DFT results

Calculations on a hydrogen–vacancy defect pair (H(i)–v(Al)) in θ-aluminium oxide (space group C2/m) (Cs geometry, charge q = -1) with RPBE at r2SCAN's lattice yield a bond length H-O (at the defect) of 0.976 Å and a distance H···O (to the nearest acceptor that the defect's H faces) of 2.106 Å.